Computed values

With PBEsol, we obtain for tetragonal MgCu₂Sr₂O₂S₂ in #139 a mean electron effective mass of 0.25 m_e.
Calculations on tetragonal Li₂SiN₂ in #139 with PBEsol yield a mean electron effective mass of 0.34 m_e.